{"compound": "free-standing (201) slab of antipolar orthorhombic (Pbca) Hf₀.₅Zr₀.₅O₂ with 12 cation layers", "system": "Miller indices referred to a 10.0 × 5.2 × 5.1 Å cell, alternating Hf and Zr planes, clean surface", "method": "LDA on r²SCAN+rVV10 geometries", "remark": "not checked against measurements", "surface energy σ (mean of both faces) [J/m²]": 1.76, "total energy relative to the bulk m-phase (P21/c) [meV per cation]": 369.1, "bulk energy of the parent phase with respect to monoclinic P21/c bulk [meV per cation]": 26.8, "magnitude of the vacuum-level step across the film [eV]": 0.00}